DFT results

formula & symmetry & theory & E_f [eV atom⁻¹] \\
\hline
cubic perovskite CsCaCl3 & Pm-3m & optB88-vdW & -2.60 \\